Simulation summary

compound & symmetry & system & theory & remark & thermoelectric power (TEP) at 900 K with doping of 1e+18 per cubic centimetre [μV K⁻¹] & thermoelectric power (TEP) at 900 K with doping of 1e+19 per cubic centimetre [μV K⁻¹] & thermoelectric power (TEP) at 900 K with doping of 1e+20 per cubic centimetre [μV K⁻¹] & thermoelectric power (TEP) at 900 K with doping of 1e+21 per cubic centimetre [μV K⁻¹] \\
\hline
ε-thulium sesquisulfide & - & electron transport & HSE06 & - & -783 & -584 & -386 & -188 \\
bismuth selenite & No. 14 & p-type carriers & HSE06 & The holes are so heavy that they may hop rather than move in bands, which the calculation assumes & 786 & 588 & 390 & 193 \\